Calculated properties

[HSE06 hybrid DFT] cubic Y2O3 (Ia-3), Se substituting for O, 1 in 24: calculated widest gap in the density of states around EF = 4.392 eV, calculated energy gap between occupied and unoccupied states = 4.392 eV [expt.: undoped Y2O3 (Ia-3): band gap 5.7 eV]